r2SCAN meta-GGA run on triclinic Ta6Ir7Ge2As5 [#1] finished: energy of formation = -0.60 eV per atom
r2SCAN meta-GGA run on RbBa2Sr2Ca2H5S4 [I4/mmm] finished: energy of formation = -1.48 eV per atom
r2SCAN meta-GGA run on Mg2SnO4 [Pbam] finished: energy of formation = -2.48 eV per atom
r2SCAN meta-GGA run on hexagonal Ni2Pt2B [#194] finished: energy of formation = -0.11 eV per atom